Calculated properties

Task: estimate the HSE06 on r²SCAN+rVV10 geometries result for a slab model of the tetragonal ZrO2 (001) surface (P42/nmc, free-standing, 6 cation layers) (indexed with a = 3.6 Å, b = 3.6 Å, c = 5.2 Å, 1 × (3 O → 2 N) per face per 26 Å² cell) (remark: not checked against measurements; the bare film is only metastable; it may have no barrier to the lower form; only metastable).
Answer: ΔE per 3 O → 2 N substitution (vs. bare film, NH3 in, H2O out, negative if favorable) 5.836 eV and ionization potential change ΔI compared with the bare slab (bulk valence band top to vacuum level, both faces averaged) -2.16 eV

Task: estimate the PBEsol on r²SCAN+rVV10 geometries result for a vacuum-separated HfO2 (010) slab containing 6 cation planes and constructed from the antipolar orthorhombic structure (space group Pbca) (H2O adsorbed on both surfaces at 2 per 50 Å² each, indexed to lattice parameters 10.0, 5.2 and 5.0 Å) (remark: the same calculation in r2SCAN+rVV10 missed its lab check; the bare film is only metastable).
Answer: ΔE_ads per H2O vs. the bare slab (exothermic if negative) -2.201 eV